DFT results

compound & symmetry & system & functional & remark & result \\
\hline
Hf4MoPd3 & P4/mmm & (110) surface, 4.6 Å film & DFT (r2SCAN) & - & mean NN distance 2.650 Å; slab thickness between the outermost nuclei 2.346 Å; shortest interatomic distance 2.625 Å \\
MoSeTe$_3$W & Pmm2 & $\mathrm{V_{W}}^{0}$ center (next to 2 Se and 4 Te), 24-atom host supercell, chemical potentials taken from the elemental phases & rVV10 & - & E$_f$ 2.6 eV \\
AlAs$_2$B & P1 & $\mathrm{Al_{B}}^{0}$ center (site 1 of 3), 24-atom host supercell, chemical potentials taken from the elemental phases & hybrid DFT (HSE06) & doubtful: it includes the strain energy of another functional's geometry & E$_f$ -0.8 eV \\
InMg$_2$Nb & P4/mmm & - & hybrid DFT (HSE06) & - & density of electronic states g(E) within roughly 0.4 eV on either side of the Fermi level 0.281 states/eV per atom \\